Calculated properties

formula & space group & method & remark & mixing enthalpy with respect to R-3 Lu$_{3}$InO$_{6}$ and R-3 Lu$_{3}$InS$_{6}$ [meV/atom] \\
\hline
Lu$_{6}$In$_{2}$S$_{7}$O$_{5}$ & P1 & r²SCAN+D3(BJ) & doubtful: it includes the strain energy of another functional's geometry & 118.7 \\